With r²SCAN, we obtain for orthorhombic Al6Cu6Ca (Immm) a Cu–Cu nearest-neighbor distance of 2.50 angstrom, a shortest Cu–Al distance of 2.51 angstrom, an Al–Al nearest-neighbor distance of 2.61 angstrom and a shortest Ca–Al distance of 2.98 angstrom. With r²SCAN+rVV10, we obtain for trigonal TiLiCsCl6 (P312) a density of states effective mass for electrons of 15 m0, a N_c at 300 K of 1.4e+21 per cm³, a spacing of the two lowest CBs of 0.00 eV, an effective hole mass of 9.6 m0, a m_dh* of 13 m0 and an effective valence band density of states (300 K) of 1.2e+21 per cm³. Calculations on monoclinic CdSbAt (P2_1/m) with r²SCAN+rVV10 yield a V/N of 39.0 Å3/atom. With r²SCAN, we obtain for monoclinic RuZr5 (C2/m) a real part of the dielectric function at 633 nm of 0.08 and an imaginary part of the dielectric function at 633 nm of 24.